DFT results

Within DFT-r2SCAN, Cl_Si substitutional defect at the coincidence-site interface of tetragonal-phase MoSi₂(110) and N-terminated TiN(111) (solute at its lowest-energy site, one per 0.71 nm², with TiN strained 0.9% and 0.6% to fit a 4:9 surface-cell match at 0.1° rotation) (remark: an idealized interface, with no sites tried inside the TiN) is found to have a shortest Cl-Mo distance from the solute of 2.67 Å, a shortest Cl-Si distance from the solute of 2.73 Å, a shortest Cl-N distance from the solute of 2.92 Å, a Bader charge of the Cl solute of -0.59 e and a Voronoi volume of the Cl solute of 19.0 Å³.